Computed values

Within DFT-PBEsol, L21 Ru2MnGa (remark: not the ground state; without LO-TO splitting) is found to have a highest Γ-point phonon frequency of 245 cm⁻¹.
Within DFT-r2SCAN, ordered CsLaZn0.5Cd0.5S3 in Amm2 is found to have a static dielectric constant κ of 11.